Computed values

harmonic transition-state theory on optB88-vdW//rev-vdW-DF2 run on breakup of surface-bound SiBrI2 into surface-bound SiI2 and Br fragments on (021)-oriented, Si-terminated C49 TiSi2 (crystal axes chosen so that a < c < b) (remark: the same calculation in rev-vdW-DF2 missed its lab check on barriers; the surface itself rearranges; an adsorbate has partly split) finished: base-10 logarithm of the forward reaction rate constant in s⁻¹ at 200 °C = 9.2, base-10 logarithm of the forward reaction rate constant in s⁻¹ at 300 °C = 9.9, base-10 logarithm of the forward reaction rate constant in s⁻¹ at 400 °C = 10.4